Calculated properties

[rev-vdW-DF2] tetragonal Ti₂PdZn (P4/mmm, no. 123), (110) face, 4.5 Å film (remark: doubtful: it includes the strain energy of another functional's geometry): surface energy = 1.75 J/m2
[PBE] ZB indium phosphide, (110) face, 10.5 Å film: surface energy = 0.60 J/m2 [measured: surface energy 0.86 J/m² ((110) face, fracture surface energy)]
[HSE06@PBE] trigonal Ga₂TeSe (P3m1, no. 156), 2D sheet, 4 layers: electron affinity = 3.81 eV
[optB88-vdW] monoclinic Bi₃SbTe₆ (Cm, no. 8), neutral missing Bi atom (site 1 of 3), 30-atom cell, from the pure elements (remark: doubtful: it includes the strain energy of another functional's geometry): formation energy = 2.41 eV